HSE06 + spin-orbit coupling gives hole carriers in Sc2BaS4 in Pnma, no. 62 a Seebeck coefficient at 300 K and a carrier concentration of 1e+18 cm⁻³ of 488 μV K⁻¹, a Seebeck coefficient at 300 K and a carrier concentration of 1e+19 cm⁻³ of 293 μV K⁻¹, a Seebeck coefficient at 300 K and a carrier concentration of 1e+20 cm⁻³ of 128 μV K⁻¹ and a Seebeck coefficient at 300 K and a carrier concentration of 1e+21 cm⁻³ of 44 μV K⁻¹.

r2SCAN + spin-orbit coupling gives holes in HfZr2N4 in Cmcm (remark: The undoped crystal's own electrons and holes change the coefficient by 10 μV/K or more up to 10¹⁸ per cm³ at 300 K, up to 10¹⁹ at 600 K and up to 10²⁰ at 900 K, and the second set's often at heavier doping and lower temperature too. Those values, of which some even have their sign reversed, hang on the gap, and on giving electrons and holes the same relaxation time. r2SCAN usually makes a gap too narrow. HSE06 gives these bands a gap of 0.71 eV) a Seebeck coefficient at 300 K and a carrier concentration of 1e+18 cm⁻³ of 478 μV K⁻¹, a Seebeck coefficient at 300 K and a carrier concentration of 1e+19 cm⁻³ of 327 μV K⁻¹, a Seebeck coefficient at 300 K and a carrier concentration of 1e+20 cm⁻³ of 157 μV K⁻¹ and a Seebeck coefficient at 300 K and a carrier concentration of 1e+21 cm⁻³ of 44 μV K⁻¹.

HSE06 + spin-orbit coupling gives hole carriers in C2H6BaN8O4 in C2/c, no. 15 (remark: The holes are so heavy that they may hop rather than move in bands, which the calculation assumes) a Seebeck coefficient at 300 K and a carrier concentration of 1e+18 cm⁻³ of 715 μV K⁻¹, a Seebeck coefficient at 300 K and a carrier concentration of 1e+19 cm⁻³ of 517 μV K⁻¹, a Seebeck coefficient at 300 K and a carrier concentration of 1e+20 cm⁻³ of 320 μV K⁻¹ and a Seebeck coefficient at 300 K and a carrier concentration of 1e+21 cm⁻³ of 132 μV K⁻¹.

HSE06 + spin-orbit coupling gives electrons as charge carriers in HgMg2S3 in Fdd2, no. 43 a Seebeck coefficient at 300 K and a carrier concentration of 1e+18 cm⁻³ of -319 μV K⁻¹, a Seebeck coefficient at 300 K and a carrier concentration of 1e+19 cm⁻³ of -141 μV K⁻¹ and a Seebeck coefficient at 300 K and a carrier concentration of 1e+20 cm⁻³ of -38 μV K⁻¹.